First-principles data

Within HSE03+SOC, tetragonal ZnRu3Hf4 (space group P4/mmm, tetragonal) (lattice parameters set to Hf4Fe3Zn values) is found to have a density of states within about 0.2 eV of the Fermi level of 0.153 states/eV per atom.